We ran r²SCAN on HSE06 geometries on an aluminum–vacancy defect pair (AlZn–VZn) in wurtzite zinc oxide (space group P63mc) (charge +1, spin 1, about Cs symmetry, nucleus: Zn with 4 O at 1.94 to 2.00 Å, 2.0 Å from the atom with the most spin, mean of 2 alike, the lower in isotropic coupling's size of 2 such) (remark: the isotropic part lacks core polarization) and found that its ⁶⁷Zn Fermi contact parameter a is -10.1 MHz and its ⁶⁷Zn dipolar hyperfine coupling T (A∥ = a_iso + 2T) is -1.08 MHz.
We ran DD-PBE0 on HSE06 geometries on Au on Ga's site in InGaZnO4 (space group P2/m) (Ga and Zn ordered in rows, charge +1, spin 1/2, about Cs symmetry, nucleus: Zn with 4 O at 1.95 to 2.00 Å, 2.0 Å from the atom with the most spin, mean of 2 alike) (remark: the isotropic part lacks core polarization) and found that its ⁶⁷Zn Fermi contact parameter a is -11.0 MHz and its ⁶⁷Zn dipolar hyperfine coupling T (A∥ = a_iso + 2T) is 1.93 MHz.
We ran r²SCAN on HSE06 geometries on a zinc–oxygen defect pair (Zn_Si–O_i) in silicon-I (charge -1, spin 1/2, about Cs symmetry, nucleus: Zn with 4 Si at 2.34 to 2.48 Å, part of the defect, 2.48 Å from the atom with the most spin) (remark: the isotropic part lacks core polarization) and found that its ⁶⁷Zn Fermi contact parameter a is -10.2 MHz and its ⁶⁷Zn dipolar hyperfine coupling T (A∥ = a_iso + 2T) is 11.2 MHz.